First-principles data

GGA-PBEsol run on tetragonal PrCoSi (space group P4/nmm, no. 129) finished: magnetic moment per atom = 0.62 Bohr magnetons per atom
HSE06 run on rhombohedral CuNiO2 (space group R-3m, no. 166), on the lattice of CuFeO2 (remark: doubtful: a control may not isolate what it is meant to, or may not be quite as described) finished: magnetic moment per atom = 0.25 Bohr magnetons per atom
vdW-DF-cx run on monoclinic PdCrTe4 (space group P2/m, no. 10) finished: magnetic moment per atom = 0.44 Bohr magnetons per atom
r²SCAN run on tetragonal Fe5Pt4Ni (space group P4/mmm, no. 123) finished: magnetic moment per atom = 1.77 Bohr magnetons per atom
TPSS run on orthorhombic Fe3Pd3Mn2 (space group Pmmm, no. 47) (remark: not the ground state) finished: magnetic moment per atom = 2.08 Bohr magnetons per atom
LDA run on Mn2GeSe4 (space group I-42m), -0.8% uniaxial strain along [001] finished: magnetic moment per atom = 0.00 Bohr magnetons per atom
GGA-PBEsol run on orthorhombic CoPdNi3 (space group Imm2, no. 44), -1.2% uniaxial strain along [001] finished: magnetic moment per atom = 0.80 Bohr magnetons per atom
GGA-PBEsol run on monoclinic CuCo2CrO4 (space group C2/m, no. 12) finished: magnetic moment per atom = 0.53 Bohr magnetons per atom
HSE06 run on CaCrRh2 (space group P4/mmm), at 9 GPa finished: magnetic moment per atom = 0.73 Bohr magnetons per atom
AM05 run on cubic tetracobalt nitride (space group Pm-3m, no. 221), +1.5% biaxial strain in the (001) plane finished: magnetic moment per atom = 1.24 Bohr magnetons per atom
GGA-PBEsol run on monoclinic HfNbCrN3 (space group C2/c, no. 15) finished: magnetic moment per atom = 0.36 Bohr magnetons per atom
GGA-PBEsol run on rhombohedral FeIn2SnO6 (space group R-3, no. 148), spins alternating (10-10) planes finished: magnetic moment per atom = 0.00 Bohr magnetons per atom
GGA-PBEsol run on tetragonal CrPt2Ga (space group P4/mmm, no. 123) finished: magnetic moment per atom = 0.00 Bohr magnetons per atom
LDA run on orthorhombic uranium digermanide (space group Cmmm, no. 65), +4.5% biaxial strain in the (100) plane, other dimensions held finished: magnetic moment per atom = 0.57 Bohr magnetons per atom; vs observed: unstrained UGe2 (Cmmm): saturation moment per atom 0.467 μB
TASK run on cubic Ba2CrNbO6 (space group Fm-3m, no. 225) (remark: not the ground state) finished: magnetic moment per atom = 0.30 Bohr magnetons per atom
HSE12s run on monoclinic Fe2CoMn3 (space group P2/m, no. 10) finished: magnetic moment per atom = 0.00 Bohr magnetons per atom
GGA-PBEsol run on trigonal Co5Ni2Ge4 (space group P3m1, no. 156) finished: magnetic moment per atom = 0.22 Bohr magnetons per atom
r²SCAN run on cubic Co7Sn (space group Fm-3m, no. 225) finished: magnetic moment per atom = 1.47 Bohr magnetons per atom
LDA run on tetragonal TaMn2Ga (space group P4/mmm, no. 123), +3.6% biaxial strain in the (001) plane finished: magnetic moment per atom = 0.45 Bohr magnetons per atom
r²SCAN run on monoclinic Rb4IrO4 (space group C2/m, no. 12) finished: magnetic moment per atom = 0.33 Bohr magnetons per atom
LAK run on LiNi5 (space group R32) finished: magnetic moment per atom = 0.56 Bohr magnetons per atom
GGA-PBEsol run on tetragonal MgCuZn2O4 (space group I-42m, no. 121), at 2 GPa finished: magnetic moment per atom = 0.12 Bohr magnetons per atom
HISS run on tetragonal Hf2CoIn (space group P4/mmm, no. 123), spins alternating (001) planes finished: magnetic moment per atom = 0.00 Bohr magnetons per atom
AM05 run on orthorhombic CaMn2O5 (space group Pmmn, no. 59) finished: magnetic moment per atom = 0.00 Bohr magnetons per atom
GGA-PBEsol run on CoAu2SnIn (space group P3m1), spins alternating (0001) planes finished: magnetic moment per atom = 0.00 Bohr magnetons per atom
HSE06 run on tetragonal FeCo2Rh (space group I4/mmm, no. 139) (remark: doubtful: the run may have ended in a false, metastable or unconverged electronic or spin state) finished: magnetic moment per atom = 2.08 Bohr magnetons per atom
v2-sregTM run on cubic Ba2RuFeO6 (space group Fm-3m, no. 225), +0.75% uniaxial strain along [111] finished: magnetic moment per atom = 0.77 Bohr magnetons per atom
TM run on ZrTa2Fe3 (space group P4/mmm), spins alternating (110) planes finished: magnetic moment per atom = 0.00 Bohr magnetons per atom
AM05 run on cubic Fe6PtPd (space group Fm-3m, no. 225) finished: magnetic moment per atom = 2.07 Bohr magnetons per atom
HSE06 run on Mg7MnO8 (space group P4/mmm), -1% uniaxial strain along [110] finished: magnetic moment per atom = 0.31 Bohr magnetons per atom
vdW-DF2 run on rhombohedral Cr2Ni2C (space group R-3m, no. 166), on the lattice of Cr2Rh2C finished: magnetic moment per atom = 0.31 Bohr magnetons per atom
SCAN+rVV10 run on NaPrRuH6 (space group F-43m) finished: magnetic moment per atom = 0.22 Bohr magnetons per atom